{"formula": "monoclinic SrCaHf2O6", "sg": "P2_1/m", "xc": "r²SCAN+rVV10", "V/N [A^3/atom]": 13}
{"formula": "K3TiS3", "sg": "Cmce", "case": "(203) surface", "xc": "DFT (r2SCAN)", "γ_surf [J m⁻²]": 0.3}
{"formula": "monoclinic titanium tetranitrate", "sg": "P2_1/c", "case": "(1 0 -1)-oriented surface", "xc": "r²SCAN+rVV10", "γ_surf [J m⁻²]": 0.2}
{"formula": "1T-titanium(IV) telluride", "sg": "P-3m1", "xc": "r²SCAN+D4", "interlayer sliding barrier [meV/Å²]": 2.74, "sliding energy barrier (higher value if there are two interlayer gaps) [meV/Å²]": 2.74}
{"formula": "cubic tellurium(IV) oxide", "sg": "Ia-3", "case": "carriers: electrons", "xc": "HSE06 with spin-orbit coupling where it matters, at 300 K", "electron density-of-states effective mass (HSE06) [mₑ]": 0.40}
{"formula": "hexagonal CaLa2O3(CO3)", "sg": "P-62m", "xc": "hybrid DFT (HSE06)", "computed minimum vertical gap between the valence and conduction bands [eV]": 5.48}
{"formula": "trigonal Bi8W7Se6S20", "sg": "P3", "xc": "r²SCAN+rVV10", "magnetic moment per atom [μB/atom]": 0.0}
{"formula": "orthorhombic AgCu3O4", "sg": "Cmmm", "xc": "DFT (r2SCAN)", "modulus of rigidity (G) [GPa]": 21, "E [GPa]": 60}
{"formula": "monoclinic Ba3V4O13", "sg": "C2/c", "case": "(1 1 -1)-oriented surface", "xc": "DFT (r2SCAN)", "γ_surf [J m⁻²]": 0.5}
{"formula": "Ca2La3Ge3", "sg": "P63/mcm", "case": "(10-10) surface", "xc": "DFT (r2SCAN)", "γ_surf [J m⁻²]": 0.9}
{"formula": "tetragonal Sr2CaTi3O9", "sg": "P4/mmm", "xc": "hybrid DFT (HSE06)", "computed minimum vertical gap between the valence and conduction bands [eV]": 3.78, "computed E_g^SOC [eV]": 3.34}
{"formula": "monoclinic Mg6Se5S", "sg": "C2/m", "xc": "hybrid DFT (HSE06)", "magnetic moment per atom [μB/atom]": 0.0}
{"formula": "monoclinic barium metaborate", "sg": "P2_1/c", "xc": "r²SCAN+rVV10", "density [g cm⁻³]": 4.53, "ΔE vs. competing phases [meV per atom]": -18, "atomisation energy per atom [eV atom⁻¹]": 6.70, "measured": "BaB2O4 (R3c): density = 3.74 g/cm³"}
{"formula": "orthorhombic TaNbC", "sg": "Pmc2_1", "xc": "DFT (r2SCAN)", "modulus of rigidity (G) [GPa]": 144, "E [GPa]": 363}
{"formula": "orthorhombic Ca5In2Sb6", "sg": "Pbam", "xc": "r²SCAN+rVV10", "B_0 [GPa]": 41, "measured": "bulk modulus = 38.2 GPa (speed of sound)"}
{"formula": "rhombohedral Ca3MnN3", "sg": "R-3", "xc": "DFT (r2SCAN)", "V/N [A^3/atom]": 16}